harmonic transition-state theory on optB88-vdW//rev-vdW-DF2 gives iodine transfer from SiClI* to the Sc/Si-terminated ScSi(010) surface (c < a < b axis convention) to give SiCl* and I* (remark: the same calculation in rev-vdW-DF2 missed its lab check on barriers; a bond is so stretched that an adsorbate may be little more than its pieces) a base-10 logarithm of the per-site reverse rate constant in s⁻¹ at 300 °C and unit coverages of -2.5. harmonic transition-state theory on r2SCAN+rVV10//rev-vdW-DF2 gives the reaction H2O2* → OOH* + H* on Ir(111) precovered with 2.5 Me-amd per nm² (1.61 nm² cell, Me-amd: N,N'-dimethylacetamidinate) (remark: the same calculation in rev-vdW-DF2 missed its lab check on clean surfaces' barriers; an adsorbed state may be short-lived) a base-10 logarithm of the per-site reverse rate constant in s⁻¹ at 300 °C and unit coverages of 7.7. harmonic transition-state theory on optB88-vdW//rev-vdW-DF2 gives the reaction Al(CH3CH(CH2)CH3)(EtCp)* → Al(CH3CH(CH2)CH3)* + (EtCp)* on Al-terminated NiAl(100) (remark: the same calculation in rev-vdW-DF2 missed its lab check on barriers; no saddle, as the path falls straight to the products) a base-10 logarithm of the per-site reverse rate constant in s⁻¹ at 300 °C and unit coverages of 0.8. harmonic transition-state theory on RPBE//rev-vdW-DF2 predicts that the H2O2* → 2 OH* step on Rh(111) bearing an adlayer of 3.0 CH2CHCH2/nm² (periodic surface cell of 1.01 square nanometres) has a base-10 logarithm of the per-site reverse rate constant in s⁻¹ at 300 °C and unit coverages of -5.7. harmonic transition-state theory on rev-vdW-DF2 gives Si3H8* dissociation to SiH3SiHSiH3* and H* on the Co/Si-terminated CoSi(100) surface at a preadsorbed CO coverage of 3.4 nm⁻² (periodic surface cell of 1.17 square nanometres) (remark: this method missed its lab check on clean surfaces' barriers; an adsorbate has partly split; the barrier may be too low, as DFT didn't follow the whole path) a base-10 logarithm of the per-site reverse rate constant in s⁻¹ at 300 °C and unit coverages of 4.5. harmonic transition-state theory on rev-vdW-DF2 predicts that the surface reaction Co(CH2CHCH2)(CO)3(ads) + H(ads) → Co(CO)3(ads) + CH3CHCH2(ads) on Co/Si-terminated CoSi2(110) (remark: this method missed its lab check on barriers; the path may rise further; only an estimate, as no saddle converged) has a base-10 logarithm of the per-site reverse rate constant in s⁻¹ at 300 °C and unit coverages of -15.2. harmonic transition-state theory on RPBE//rev-vdW-DF2 predicts that the reaction RuO(cymene)* → RuO* + cymene* on Ru(10-11) (cymene: p-cymene) (remark: the barrier may be far too high, as the path may not begin at the reactant's lowest pose) has a base-10 logarithm of the per-site reverse rate constant in s⁻¹ at 300 °C and unit coverages of 2.9. harmonic transition-state theory on RPBE//rev-vdW-DF2 gives the loss of one I atom from adsorbed CH3CH2I to the Mo(110) surface, leaving C2H5* and I*, at a CO precoverage of 10.7 per nm² (periodic surface cell of 1.12 square nanometres) a base-10 logarithm of the per-site reverse rate constant in s⁻¹ at 300 °C and unit coverages of 4.9 and a log10 of the reactive sticking coefficient at 300 °C, neglecting site blocking by the layer of -28.0.